Calculated properties

* low-density amorphous structure of InGaZnO4 at 4.75 grams per cubic centimetre, Zn atom (bonded to 3 O; to 4 O without the defect; 2.28 Å from the defect) at an O vacancy (charge +2; the missing O was bonded to 1 In and 3 Zn; nearest metals In at 2.0 Å, Zn at 2.0 Å, Zn at 2.3 Å, Zn at 3.1 Å and Zn at 3.2 Å): r²SCAN (remark: such values missed their lab check; a learned potential made the glass) ⁶⁷Zn quadrupole coupling constant (C_Q) 44.2 MHz, EFG asymmetry parameter η 0.81